First-principles data

Task: estimate the PBEsol on HSE06 geometries result for a substitutional mercury impurity at the silicon site in beta-Si₃N₄ (charge -3, spin 1/2, about Cs symmetry, nucleus: Hg with 3 N at 2.21 to 2.42 Å, part of the defect and with the most spin) (remark: this charge is never the stable one; the isotropic part lacks core polarization).
Answer: isotropic ¹⁹⁹Hg hyperfine coupling a 18795 MHz and anisotropic ¹⁹⁹Hg hyperfine constant b (A∥ = a + 2b) 115 MHz